Relaxed structures from a DFT study of interstitial H in amorphous In-Si oxide (In:Si = 14:1)

They can include metastable forms and reference structures, such as a clean host or a free molecule. Learned potentials proposed many of the starting structures, and made any amorphous part.

A periodic cell (HIn56O92Si4, charge +1), relaxed in r2SCAN:
153
Lattice="12.577 0 0 0 12.577 0 0 0 12.577" pbc="T T T"
In 0.243 3.507 0.208
In 3.182 9.075 0.327
In 4.23 12.206 0.426
O 5.006 4.083 0.515
O 3.298 6.58 0.632
O 7.205 1.846 0.674
In 9.076 2.861 0.71
O 2.241 3.337 0.674
O 7.668 8.643 0.668
O 7.415 11.416 0.746
O 7.732 4.524 0.828
O 11.361 7.332 0.804
O 12.304 11.489 0.764
In 1.141 6.702 0.854
O 1.26 8.738 0.899
In 11.82 9.412 0.881
O 2.497 11.101 0.892
O 12.114 1.772 0.991
O 4.253 1.617 1.112
O 9.741 0.866 1.681
O 0.286 4.997 1.692
In 6.019 9.946 1.712
In 10.752 5.512 1.77
O 9.868 10.261 1.842
In 4.381 5.425 2.024
O 4.319 8.77 2.117
O 8.987 6.486 2.296
In 5.948 1.659 2.388
O 5.078 11.797 2.351
In 2.691 2.298 2.48
O 9.777 3.727 2.521
In 8.815 8.482 2.488
In 1.045 11.35 2.504
In 8.483 11.957 2.472
In 11.18 1.961 2.947
In 7.797 4.963 3.014
O 12.372 9.575 2.976
O 1.477 6.99 3.149
O 2.144 0.408 3.202
O 6.201 3.643 3.172
O 5.85 6.407 3.234
O 3.263 4.239 3.348
O 7.46 9.964 3.312
O 0.611 2.768 3.539
In 2.929 8.432 3.549
O 7.346 0.69 3.57
O 12.02 12.502 3.6
In 1.169 4.877 3.674
O 11.688 5.759 3.95
In 10.847 10.644 3.922
O 4.372 1.606 4.02
In 12.212 7.794 4.117
O 2.286 10.313 4.081
In 3.877 12.006 4.116
O 10.079 8.496 4.253
O 9.274 11.762 4.716
Si 5.508 6.705 4.816
In 0.794 0.997 4.891
O 10.237 2.399 4.874
In 4.996 3.381 4.924
O 8.532 5.634 4.953
O 3.95 7.238 4.955
In 8.433 1.266 5.26
O 5.113 10.79 5.331
In 7.233 10.809 5.275
In 10.548 5.02 5.481
O 5.644 5.276 5.629
O 6.491 7.745 5.595
O 1.804 5.26 5.742
In 8.745 7.71 5.827
O 0.866 8.108 5.796
O 11.842 10.427 5.764
O 7.019 2.759 5.947
O 2.384 12.257 5.874
O 1.814 2.601 5.983
In 1.379 10.308 6.139
O 7.09 12.564 6.423
Si 1.275 4.001 6.63
O 12.231 4.029 6.56
In 7.525 4.681 6.631
O 8.501 9.662 6.609
O 12.224 0.788 6.658
O 10.589 6.886 6.729
In 2.649 7.042 6.716
In 10.732 11.845 6.741
In 10.872 2.436 6.966
O 4.454 2.828 6.981
In 2.983 1.286 7.089
O 9.562 4.223 7.146
O 9.444 0.89 7.207
O 3.032 9.217 7.183
In 4.573 10.688 7.337
In 6.226 1.575 7.536
O 7.905 6.654 7.634
In 12.207 8.004 7.576
O 4.666 0.201 7.856
O 4.216 6.254 7.906
In 5.955 7.382 7.939
H 7.445 12.192 7.926
O 1.871 4.099 8.146
O 0.51 9.944 8.111
O 6.074 9.486 8.233
O 6.396 4.277 8.498
O 1.391 7.136 8.499
In 4.127 4.194 8.646
In 8.262 10.046 8.637
In 9.669 6.053 8.652
O 10.195 11.207 8.705
O 2.025 0.725 8.806
O 7.567 11.992 8.91
O 11.012 2.079 9.066
O 7.452 2.007 9.285
O 11.045 8.296 9.255
In 2.187 9.194 9.288
In 9.334 0.656 9.397
O 3.801 10.735 9.425
O 11.451 5.43 9.549
In 0.381 1.52 9.595
Si 7.343 3.606 9.656
O 8.787 4.293 9.696
In 1.088 5.316 9.761
In 11.7 10.295 9.844
In 3.888 0.312 9.86
O 4.26 2.445 9.932
O 5.843 7.471 10.094
In 5.375 9.647 10.375
In 10.667 3.688 10.499
O 3.202 4.921 10.457
O 7.643 9.51 10.572
O 0.381 3.329 10.677
O 9.227 6.767 10.683
O 12.14 12.521 10.741
O 0.961 9.988 10.812
O 3.411 8.406 10.862
O 6.596 3.821 11.078
In 4.215 6.52 11.22
In 11.207 7.208 11.15
O 9.182 12.098 11.316
O 5.437 12.515 11.252
O 9.68 2.003 11.431
O 0.581 6.424 11.435
In 7.512 7.457 11.462
O 2.708 0.601 11.604
O 10.715 9.489 11.651
In 7.312 0.405 11.834
In 3.662 2.812 11.88
In 1.235 11.738 11.86
In 8.817 10.196 12.242
O 6.08 6.177 12.323
O 4.982 10.091 12.394
In 10.907 0.419 12.492
O 10.76 4.312 12.527
Si 6.426 4.583 12.49

A periodic cell (HIn56O92Si4, charge +1), relaxed in HSE06:
153
Lattice="12.577 0 0 0 12.577 0 0 0 12.577" pbc="T T T"
In 0.236 3.522 0.202
In 3.148 9.102 0.314
In 4.222 12.194 0.445
O 5.018 4.075 0.513
O 3.29 6.55 0.621
O 7.67 8.634 0.642
O 7.222 1.861 0.677
In 9.088 2.874 0.706
O 2.221 3.277 0.658
O 7.731 4.527 0.828
In 1.143 6.704 0.847
O 11.35 7.334 0.797
O 1.225 8.732 0.85
O 7.409 11.398 0.762
O 12.296 11.5 0.775
In 11.793 9.422 0.903
O 2.474 11.105 0.905
O 12.08 1.808 0.993
O 4.26 1.605 1.136
O 9.738 0.865 1.667
O 0.285 5.01 1.69
In 5.996 9.918 1.704
In 10.752 5.517 1.765
O 9.848 10.239 1.841
In 4.377 5.42 2.014
O 4.284 8.752 2.08
O 8.997 6.493 2.313
In 5.958 1.715 2.377
O 5.043 11.744 2.352
In 2.688 2.304 2.49
O 9.78 3.736 2.514
In 8.802 8.484 2.49
In 1.033 11.361 2.52
In 8.47 11.973 2.461
In 11.177 1.946 2.943
In 7.828 4.958 3.019
O 12.352 9.599 2.988
O 1.474 7.014 3.147
O 2.148 0.412 3.207
O 6.228 3.659 3.192
O 5.816 6.399 3.237
O 3.23 4.252 3.3
O 7.389 9.864 3.307
O 7.322 0.721 3.535
O 0.609 2.771 3.546
In 2.948 8.426 3.549
O 12.032 12.505 3.622
In 1.166 4.886 3.665
O 4.378 1.622 4.009
O 11.698 5.784 3.967
In 10.828 10.654 3.954
In 12.226 7.813 4.108
O 2.288 10.297 4.084
In 3.878 12.015 4.111
O 10.081 8.494 4.27
O 9.165 11.708 4.55
Si 5.493 6.679 4.822
In 0.804 1.018 4.89
O 10.235 2.268 4.853
In 5.056 3.339 4.949
O 8.553 5.643 4.967
O 3.942 7.233 4.966
In 8.442 1.196 5.238
In 7.22 10.779 5.24
O 5.107 10.819 5.346
In 10.587 5.122 5.541
O 5.649 5.246 5.619
O 6.475 7.707 5.611
O 1.783 5.273 5.734
In 8.727 7.711 5.829
O 0.841 8.116 5.811
O 11.863 10.497 5.762
O 2.379 12.265 5.872
O 1.843 2.613 5.978
O 7.046 2.738 5.96
In 1.4 10.295 6.125
O 7.104 12.548 6.397
O 12.23 4.012 6.528
Si 1.274 4.003 6.616
In 7.539 4.67 6.624
O 8.451 9.643 6.608
O 12.308 0.856 6.718
In 2.65 7.037 6.724
O 10.577 6.923 6.788
In 10.849 2.434 6.931
In 10.934 11.866 6.911
O 4.469 2.806 6.999
In 2.972 1.282 7.1
O 9.576 4.216 7.115
O 9.513 0.807 7.184
O 3.025 9.231 7.189
In 4.579 10.69 7.343
In 6.233 1.545 7.521
O 7.903 6.637 7.635
In 12.229 8.005 7.61
O 4.662 0.2 7.864
O 4.233 6.246 7.872
In 5.959 7.374 7.94
H 7.498 12.201 7.861
O 1.858 4.117 8.131
O 0.497 9.963 8.099
O 6.057 9.475 8.235
O 6.4 4.289 8.501
O 1.409 7.148 8.501
In 4.13 4.191 8.647
In 8.229 10.065 8.62
In 9.653 6.051 8.674
O 2.038 0.772 8.834
O 10.215 11.18 8.762
O 7.59 12.013 8.849
O 10.991 2.072 9.045
O 7.47 2.016 9.237
O 11.135 8.276 9.322
In 2.192 9.227 9.28
In 9.325 0.658 9.397
O 3.817 10.742 9.424
O 11.44 5.42 9.542
In 0.361 1.53 9.581
Si 7.349 3.603 9.642
O 8.793 4.29 9.682
In 1.089 5.316 9.756
In 3.897 0.321 9.871
In 11.704 10.261 9.899
O 4.245 2.46 9.964
O 5.829 7.49 10.094
O 3.198 4.97 10.407
In 5.359 9.632 10.377
In 10.671 3.681 10.493
O 7.637 9.527 10.554
O 0.358 3.325 10.671
O 9.22 6.797 10.667
O 0.993 10.047 10.79
O 12.148 12.558 10.765
O 3.393 8.412 10.865
O 6.628 3.789 11.078
In 4.202 6.53 11.222
In 11.203 7.166 11.175
O 9.147 12.122 11.319
O 5.432 12.549 11.28
O 9.701 2.018 11.439
In 7.502 7.466 11.448
O 0.562 6.366 11.451
O 2.733 0.572 11.62
O 10.705 9.512 11.678
In 7.299 0.395 11.881
In 3.676 2.765 11.914
In 1.223 11.765 11.882
In 8.805 10.199 12.238
O 6.085 6.152 12.272
O 4.964 10.095 12.387
In 10.905 0.438 12.494
O 10.762 4.338 12.516
Si 6.436 4.568 12.477

A periodic cell (HIn56O92Si4, charge +1), relaxed in r2SCAN:
153
Lattice="12.577 0 0 0 12.577 0 0 0 12.577" pbc="T T T"
In 0.249 3.579 0.203
In 3.129 9.09 0.297
In 4.165 12.26 0.398
O 7.311 11.341 0.535
O 4.983 4.112 0.615
O 3.221 6.672 0.567
O 7.704 8.636 0.629
In 9.061 2.829 0.715
O 2.248 3.438 0.672
O 12.31 11.496 0.748
O 7.327 1.537 0.772
O 11.321 7.362 0.812
O 7.682 4.438 0.883
In 1.059 6.77 0.858
O 1.198 8.804 0.853
In 11.754 9.446 0.877
O 2.476 11.134 0.881
O 12.211 1.811 1.007
O 4.205 1.658 1.117
In 5.984 9.95 1.599
O 0.271 5.046 1.709
O 9.817 0.938 1.777
In 10.729 5.543 1.778
O 9.832 10.344 1.837
In 4.236 5.541 1.98
O 4.309 8.768 2.09
In 8.398 12.07 2.116
O 8.953 6.494 2.334
O 5.088 11.859 2.304
In 5.906 1.554 2.396
In 2.651 2.369 2.48
O 9.811 3.726 2.499
In 8.801 8.509 2.465
In 0.995 11.374 2.489
In 11.27 2.054 2.935
In 7.806 4.917 3.034
O 12.29 9.613 2.965
O 1.503 7.049 3.138
O 2.071 0.462 3.151
O 5.852 6.243 3.181
O 7.441 10.036 3.163
O 3.256 4.293 3.332
O 6.529 3.321 3.413
O 0.628 2.832 3.567
In 2.973 8.468 3.593
O 11.985 12.556 3.59
O 7.308 0.42 3.695
In 1.171 4.947 3.698
In 10.773 10.735 3.901
O 4.342 1.611 3.997
O 11.681 5.815 3.957
O 2.239 10.34 4.032
In 3.752 12.052 4.031
In 12.183 7.854 4.124
O 9.997 8.541 4.266
Si 5.605 6.661 4.763
In 0.739 1.002 4.946
O 10.29 2.524 4.881
O 4.051 7.226 4.933
In 7.074 11.114 4.896
In 5.083 3.308 4.981
O 8.562 5.461 4.975
O 9.275 11.78 4.958
In 8.555 1.4 5.101
O 5.017 10.895 5.189
O 6.645 7.757 5.367
In 10.578 4.939 5.48
O 5.764 5.255 5.615
O 11.824 10.454 5.719
O 1.768 5.262 5.77
In 8.761 7.57 5.78
O 0.906 8.125 5.758
O 2.349 12.318 5.837
O 1.712 2.558 6.038
In 1.366 10.356 6.117
O 7.006 2.418 6.164
O 12.037 0.751 6.621
O 12.194 4.007 6.588
Si 1.242 3.989 6.657
In 7.523 4.486 6.676
O 10.633 6.807 6.702
In 2.698 7.058 6.686
In 10.591 11.803 6.742
O 4.28 3.062 6.87
O 7.09 11.531 6.916
In 3.145 1.341 6.99
In 10.808 2.412 7.044
O 3.073 9.283 7.099
O 9.184 0.938 7.222
O 9.552 4.17 7.208
O 9.062 9.221 7.207
In 4.728 10.726 7.257
In 12.266 7.957 7.532
O 7.894 6.532 7.552
O 4.837 0.29 7.798
In 6.896 0.931 7.812
H 9.761 8.877 7.803
O 4.218 6.252 7.89
In 6.009 7.238 8.019
O 0.514 9.952 8.06
O 1.812 4.106 8.177
O 6.016 9.34 8.221
O 1.442 7.166 8.473
In 4.127 4.184 8.627
O 6.399 4.359 8.556
In 9.654 6.048 8.629
In 7.947 10.396 8.561
O 2.074 0.761 8.67
O 10.17 11.329 8.751
O 11.087 2.087 9.095
O 11.058 8.333 9.152
In 2.231 9.265 9.196
O 3.863 10.789 9.341
O 7.542 2.112 9.485
O 11.45 5.477 9.539
O 7.6 12.241 9.508
In 9.56 0.657 9.631
In 0.523 1.574 9.637
Si 7.327 3.694 9.73
In 3.874 0.369 9.784
O 8.771 4.399 9.805
In 1.098 5.36 9.754
In 11.711 10.316 9.774
O 4.217 2.491 9.938
O 5.839 7.382 10.129
In 5.317 9.586 10.349
O 3.186 4.944 10.447
In 10.684 3.735 10.5
O 7.541 9.531 10.521
O 9.228 6.876 10.625
O 12.161 0.002 10.71
O 0.389 3.385 10.685
O 0.985 10.02 10.731
O 3.411 8.431 10.799
O 6.529 3.915 11.133
In 11.206 7.261 11.102
In 4.188 6.53 11.206
O 5.292 0.111 11.29
O 0.56 6.474 11.424
O 2.594 0.681 11.518
O 9.775 2.027 11.459
In 7.501 7.451 11.452
In 7.271 0.353 11.591
O 10.748 9.459 11.592
O 9.369 12.101 11.552
In 1.228 11.736 11.822
In 3.644 2.834 11.88
In 8.812 10.157 12.105
O 4.899 10.122 12.344
O 6.057 6.236 12.433
O 10.757 4.346 12.533
In 11.002 0.454 12.56
Si 6.376 4.641 12.561

A periodic cell (HIn56O92Si4, charge +1), relaxed in HSE06:
153
Lattice="12.577 0 0 0 12.577 0 0 0 12.577" pbc="T T T"
In 0.23 3.579 0.194
In 3.13 9.099 0.31
In 4.158 12.256 0.41
O 2.217 3.363 0.637
O 4.974 4.12 0.582
O 3.23 6.673 0.56
O 7.727 8.63 0.619
O 7.333 11.322 0.566
In 9.053 2.82 0.714
O 7.331 1.521 0.778
In 1.062 6.772 0.831
O 11.31 7.371 0.799
O 1.188 8.794 0.797
O 12.312 11.498 0.76
O 7.663 4.419 0.891
In 11.759 9.448 0.881
O 2.468 11.129 0.893
O 12.168 1.836 1.01
O 4.216 1.653 1.139
In 5.979 9.957 1.612
O 0.264 5.062 1.683
O 9.813 0.932 1.784
In 10.719 5.548 1.75
O 9.831 10.335 1.875
In 4.233 5.527 1.963
O 4.3 8.782 2.095
In 8.422 12.054 2.132
O 8.953 6.489 2.339
O 5.081 11.855 2.308
In 5.92 1.544 2.399
In 2.644 2.374 2.477
O 9.813 3.731 2.473
In 8.798 8.504 2.473
In 0.999 11.384 2.501
In 11.261 2.059 2.937
In 7.823 4.901 3.039
O 12.297 9.61 2.963
O 1.496 7.07 3.127
O 2.086 0.47 3.158
O 3.173 4.313 3.241
O 5.831 6.21 3.181
O 7.419 10.003 3.182
O 6.573 3.289 3.427
O 0.611 2.829 3.568
In 2.98 8.459 3.597
O 12.003 12.55 3.593
O 7.324 0.4 3.698
In 1.152 4.953 3.674
In 10.791 10.725 3.914
O 4.371 1.612 4.001
O 11.683 5.823 3.957
O 2.25 10.332 4.038
In 3.754 12.062 4.039
In 12.199 7.851 4.111
O 9.994 8.527 4.276
Si 5.593 6.615 4.765
In 0.737 1.016 4.943
O 10.273 2.503 4.863
O 4.047 7.206 4.932
In 7.076 11.115 4.897
O 8.576 5.466 4.98
O 9.285 11.758 4.955
In 8.567 1.375 5.102
In 5.202 3.2 5.057
O 5.025 10.94 5.212
O 6.634 7.704 5.381
In 10.59 4.977 5.497
O 5.773 5.202 5.598
O 11.833 10.485 5.726
O 1.75 5.265 5.75
In 8.755 7.571 5.789
O 0.89 8.126 5.76
O 2.336 12.326 5.843
O 1.711 2.56 6.043
In 1.366 10.351 6.113
O 7.028 2.413 6.174
O 12.034 0.778 6.609
Si 1.235 3.995 6.64
O 12.186 4.002 6.566
In 7.539 4.508 6.688
O 10.626 6.82 6.727
In 2.695 7.049 6.686
In 10.605 11.831 6.74
O 4.281 3.029 6.897
O 7.108 11.543 6.913
In 3.115 1.336 7.017
In 10.795 2.42 7.03
O 3.068 9.294 7.101
O 9.191 0.936 7.191
O 9.555 4.178 7.195
O 9.037 9.201 7.249
In 4.715 10.733 7.265
In 12.273 7.96 7.538
O 7.886 6.535 7.564
O 4.833 0.29 7.813
In 6.899 0.918 7.814
O 4.245 6.253 7.845
H 9.745 8.866 7.831
In 6.007 7.266 8.016
O 0.519 9.943 8.05
O 1.797 4.13 8.158
O 6.01 9.361 8.218
O 1.446 7.172 8.46
In 4.124 4.189 8.625
O 6.401 4.356 8.559
In 9.648 6.056 8.637
In 7.932 10.41 8.563
O 2.072 0.794 8.712
O 10.201 11.358 8.75
O 11.066 2.088 9.084
O 11.083 8.341 9.163
In 2.231 9.282 9.193
O 3.869 10.795 9.345
O 7.58 2.121 9.423
O 11.435 5.478 9.537
O 7.617 12.252 9.518
In 9.556 0.663 9.647
In 0.491 1.587 9.634
Si 7.34 3.686 9.715
In 1.09 5.369 9.743
In 3.885 0.376 9.799
O 8.772 4.411 9.8
In 11.712 10.311 9.764
O 4.191 2.504 9.964
O 5.825 7.423 10.124
O 3.183 5.006 10.388
In 5.305 9.598 10.358
In 10.676 3.739 10.497
O 7.53 9.557 10.525
O 9.222 6.907 10.61
O 12.175 0.045 10.749
O 0.367 3.391 10.677
O 0.984 10.07 10.697
O 3.401 8.452 10.807
O 6.564 3.86 11.135
In 11.197 7.266 11.101
In 4.181 6.551 11.197
O 5.303 0.116 11.308
O 0.54 6.469 11.411
In 7.495 7.467 11.436
O 2.638 0.629 11.546
O 9.771 2.031 11.463
In 7.275 0.314 11.627
O 10.753 9.474 11.6
O 9.366 12.101 11.57
In 1.223 11.74 11.835
In 3.656 2.787 11.907
In 8.817 10.149 12.103
O 6.075 6.21 12.369
O 4.901 10.121 12.356
O 10.752 4.356 12.517
Si 6.381 4.621 12.539
In 11 0.457 12.572

A periodic cell (HIn56O92Si4, charge -1), relaxed in r2SCAN:
153
Lattice="12.577 0 0 0 12.577 0 0 0 12.577" pbc="T T T"
In 10.99 0.418 0.017
In 0.236 3.545 0.214
O 8.532 8.316 0.292
In 3.124 9.074 0.314
In 4.178 12.226 0.441
O 4.971 4.162 0.589
O 3.227 6.666 0.552
O 7.376 11.166 0.61
O 7.284 1.513 0.713
In 9.027 2.772 0.712
O 2.241 3.39 0.687
O 11.387 7.323 0.828
O 1.177 8.795 0.796
O 12.325 11.492 0.786
O 7.671 4.415 0.891
In 1.04 6.757 0.853
In 11.733 9.428 0.944
O 2.478 11.13 0.907
O 12.191 1.787 1.028
O 4.243 1.646 1.137
O 0.255 5.009 1.7
O 9.782 0.883 1.78
In 10.703 5.517 1.755
In 5.905 9.901 1.831
O 9.886 10.312 1.895
In 4.185 5.528 1.995
H 6.714 8.259 1.976
O 4.107 8.818 2.191
O 5.086 11.833 2.334
In 8.395 11.968 2.25
In 5.95 1.546 2.412
O 8.977 6.442 2.429
In 8.664 8.474 2.382
In 2.674 2.338 2.501
O 9.798 3.674 2.482
In 1.011 11.375 2.524
In 11.226 2.01 2.953
O 12.361 9.592 3.008
In 7.784 4.907 3.051
O 1.417 7.005 3.118
O 2.12 0.441 3.194
O 5.779 6.193 3.217
O 3.186 4.279 3.312
O 7.572 10.186 3.296
O 6.481 3.353 3.398
O 0.595 2.786 3.578
O 11.999 12.524 3.621
O 7.333 0.526 3.67
In 1.125 4.902 3.693
In 2.807 8.441 3.673
In 10.763 10.66 3.915
O 4.359 1.598 4.023
O 11.658 5.748 3.959
In 12.11 7.8 4.123
O 2.246 10.377 4.098
In 3.833 12.027 4.108
O 10.005 8.493 4.181
Si 5.508 6.605 4.789
In 0.754 0.996 4.946
O 10.256 2.546 4.905
O 3.948 7.151 4.929
O 9.336 11.861 4.947
In 5.151 3.23 5.049
O 8.518 5.486 5.006
In 8.522 1.371 5.132
O 5.127 10.848 5.229
In 7.317 10.76 5.242
In 10.529 4.92 5.465
O 6.51 7.7 5.452
O 5.709 5.209 5.644
O 0.918 8.129 5.709
O 1.728 5.262 5.766
In 8.744 7.646 5.785
O 11.797 10.39 5.756
O 2.384 12.335 5.88
O 1.696 2.569 6.046
In 1.371 10.381 6.118
O 7.001 2.472 6.194
O 12.051 0.74 6.624
O 12.169 4.005 6.597
O 8.555 9.559 6.612
Si 1.216 3.998 6.662
In 7.513 4.55 6.707
O 10.637 6.86 6.661
In 2.671 7.045 6.704
In 10.586 11.8 6.733
O 4.27 3.061 6.916
In 10.802 2.403 7.045
O 6.997 11.711 7.026
In 3.094 1.373 7.053
O 3.081 9.291 7.098
O 9.194 0.949 7.24
O 9.545 4.192 7.225
In 4.718 10.79 7.276
In 12.245 8.052 7.484
O 7.912 6.591 7.564
O 4.775 0.348 7.857
In 6.825 1.016 7.87
O 4.228 6.276 7.884
In 5.999 7.332 7.919
O 0.552 10.009 8.044
O 1.809 4.117 8.173
O 5.995 9.403 8.228
O 1.425 7.194 8.452
In 7.983 10.409 8.488
In 4.141 4.213 8.647
O 6.397 4.388 8.577
In 9.729 6.062 8.566
O 2.04 0.761 8.722
O 10.144 11.29 8.734
O 11.072 2.078 9.099
O 11.21 8.347 9.202
In 2.267 9.266 9.181
O 7.594 2.166 9.433
O 3.872 10.801 9.36
O 11.496 5.409 9.475
In 9.515 0.669 9.633
O 7.595 12.258 9.565
In 0.483 1.566 9.672
Si 7.343 3.727 9.737
In 1.09 5.375 9.738
In 3.848 0.363 9.831
O 8.772 4.445 9.835
In 11.766 10.346 9.764
O 4.222 2.49 9.968
O 5.861 7.4 10.066
O 3.197 4.978 10.434
In 5.348 9.623 10.384
In 10.678 3.746 10.499
O 9.324 6.906 10.453
O 7.567 9.561 10.461
O 0.398 3.371 10.706
O 1.073 10.078 10.691
O 12.157 12.557 10.732
O 3.441 8.439 10.798
O 6.532 3.896 11.138
In 11.232 7.321 11.115
In 4.234 6.55 11.193
In 7.581 7.421 11.289
O 5.284 12.57 11.306
O 0.556 6.449 11.418
O 9.794 2.014 11.46
O 2.602 0.684 11.57
O 10.913 9.514 11.579
O 9.391 12.081 11.553
In 7.268 0.177 11.674
In 3.656 2.823 11.909
In 1.23 11.731 11.861
In 8.918 10.125 12.031
O 6.125 6.256 12.369
O 4.947 10.041 12.431
O 10.746 4.331 12.527
Si 6.386 4.659 12.551

A periodic cell (HIn56O92Si4, charge -1), relaxed in HSE06:
153
Lattice="12.577 0 0 0 12.577 0 0 0 12.577" pbc="T T T"
In 10.986 0.419 0.027
In 0.226 3.543 0.212
O 8.502 8.336 0.287
In 3.125 9.083 0.319
O 3.23 6.659 0.546
In 4.179 12.214 0.455
O 4.966 4.161 0.561
O 7.392 11.166 0.621
O 7.288 1.508 0.721
In 9.021 2.762 0.717
O 2.219 3.314 0.667
O 1.172 8.787 0.747
In 1.038 6.762 0.831
O 11.379 7.333 0.821
O 12.33 11.497 0.797
O 7.656 4.4 0.895
In 11.74 9.434 0.944
O 2.471 11.126 0.916
O 12.146 1.811 1.031
O 4.255 1.633 1.167
O 0.256 5.024 1.68
In 10.698 5.52 1.734
O 9.777 0.868 1.788
In 5.909 9.899 1.826
O 9.893 10.298 1.922
In 4.189 5.516 1.976
H 6.713 8.263 1.981
O 4.103 8.825 2.18
O 5.08 11.814 2.342
In 8.404 11.95 2.264
In 5.969 1.545 2.423
O 8.974 6.44 2.415
In 8.673 8.475 2.38
In 2.671 2.337 2.507
O 9.8 3.678 2.461
In 1.015 11.382 2.537
In 11.216 2.01 2.957
O 12.368 9.596 3.003
In 7.795 4.901 3.051
O 1.409 7.025 3.111
O 2.132 0.442 3.204
O 3.135 4.292 3.246
O 5.757 6.178 3.217
O 7.571 10.18 3.309
O 6.503 3.344 3.412
O 0.587 2.786 3.577
O 12.014 12.527 3.623
O 7.354 0.524 3.67
In 1.111 4.909 3.674
In 2.819 8.434 3.662
In 10.776 10.655 3.925
O 4.381 1.597 4.028
O 11.658 5.757 3.96
In 12.122 7.804 4.115
O 2.256 10.363 4.106
In 3.836 12.03 4.116
O 10.015 8.482 4.192
Si 5.492 6.573 4.793
In 0.754 1.007 4.945
O 10.243 2.527 4.892
O 3.939 7.143 4.928
O 8.527 5.494 5.004
O 9.348 11.84 4.96
In 8.535 1.349 5.141
In 5.21 3.17 5.091
In 7.318 10.759 5.251
O 5.132 10.884 5.258
In 10.537 4.953 5.477
O 6.494 7.656 5.469
O 5.71 5.169 5.626
O 1.719 5.261 5.747
O 0.894 8.125 5.722
In 8.741 7.642 5.793
O 11.813 10.436 5.752
O 2.372 12.338 5.887
O 1.701 2.57 6.049
In 1.37 10.371 6.118
O 7.024 2.464 6.207
O 12.055 0.772 6.618
Si 1.211 4.001 6.647
O 12.165 4.001 6.572
O 8.501 9.536 6.619
In 7.519 4.563 6.707
O 10.627 6.868 6.688
In 2.67 7.038 6.704
In 10.612 11.832 6.734
O 4.273 3.034 6.936
In 10.794 2.416 7.038
O 7.022 11.73 7.025
In 3.075 1.367 7.073
O 3.072 9.303 7.11
O 9.216 0.95 7.227
O 9.545 4.2 7.205
In 4.704 10.793 7.288
In 12.255 8.032 7.504
O 7.907 6.586 7.572
O 4.254 6.279 7.84
O 4.771 0.345 7.872
In 6.82 1.012 7.874
In 6.003 7.356 7.91
O 0.546 9.991 8.038
O 1.794 4.136 8.156
O 5.987 9.419 8.229
O 1.435 7.194 8.445
In 7.973 10.429 8.484
In 4.138 4.218 8.642
O 6.399 4.381 8.575
In 9.721 6.055 8.574
O 10.161 11.3 8.727
O 2.043 0.796 8.757
O 11.058 2.075 9.095
O 11.235 8.341 9.221
In 2.264 9.281 9.181
O 7.611 2.168 9.398
O 3.88 10.807 9.37
O 11.488 5.394 9.461
In 9.515 0.67 9.64
O 7.608 12.269 9.578
In 0.46 1.573 9.674
Si 7.353 3.719 9.723
In 1.081 5.379 9.729
In 3.859 0.368 9.846
O 8.777 4.441 9.821
In 11.762 10.335 9.758
O 4.194 2.505 9.996
O 5.855 7.432 10.064
O 3.191 5.042 10.37
In 5.342 9.62 10.384
O 7.568 9.575 10.45
In 10.675 3.745 10.503
O 9.321 6.909 10.454
O 0.381 3.368 10.707
O 1.068 10.12 10.662
O 12.167 0.008 10.763
O 3.433 8.454 10.804
O 6.563 3.862 11.136
In 11.223 7.325 11.122
In 4.229 6.566 11.185
O 5.291 0.031 11.334
In 7.58 7.432 11.279
O 0.532 6.438 11.409
O 9.787 2.021 11.467
O 2.637 0.638 11.594
O 10.909 9.522 11.586
O 9.393 12.084 11.562
In 7.272 0.168 11.695
In 3.672 2.76 11.945
In 1.226 11.732 11.873
In 8.915 10.127 12.018
O 6.134 6.233 12.319
O 4.945 10.049 12.428
O 10.752 4.344 12.516
Si 6.389 4.642 12.532
